Simulation summary

* adsorbed Ru(CH3)Cl3 on Al-terminated RuAl(100): r2SCAN+rVV10//rev-vdW-DF2 (remark: the same calculation in rev-vdW-DF2 missed its lab check) formation energy referenced to solid Ru and gas-phase CH4, HCl and H2 -3.52 eV
* prereactive complex (MoOCl4 + Si(OH)(CH3)(OSiH3)2 → MoO(OSi(CH3)(OSiH3)2)Cl3 + HCl, gas phase), singlet; second reactant: a molecular model of a silanol beside a methyl; surface modeled: a low-k organosilicate: ωB97M-V//ωB97X-D3(BJ) (remark: not checked against measurements) enthalpy at 298 K with respect to the infinitely separated reactants -70.7 kJ mol⁻¹